Simulation summary

| formula | symmetry | system | method | result |
|---|---|---|---|---|
| Pr2SiO4(CN2) | P-1 | Ca on Pr's site | r²SCAN | defect's Huang-Rhys factor 14.9; room-temperature width of the acceptor's emission band 0.55 eV |
| K3NbS4 | Pnma | P dopant on a S site (PS) | the study of a defect (r2SCAN+rVV10, along one configuration coordinate) | defect's Huang-Rhys factor 12.7 |
| KPtBr3 | P21/c | Se dopant on a Br site (SeBr) | r2SCAN+rVV10 | defect's Huang-Rhys factor 32.9 |